Calculated properties

Compound, Space group, Method, Computed least direct gap by G0W0 with spin-orbit coupling [eV], Computed excess of the least direct gap over the band gap by G0W0 with spin-orbit coupling [eV]
double perovskite Ca2ScNbO6, -, G0W0 from r²SCAN (with r²SCAN's spin-orbit coupling added), 5.42, 0.00
Hg2I3Br, Cm, G0W0 from r²SCAN (with r²SCAN's spin-orbit coupling added), 3.18, 0.12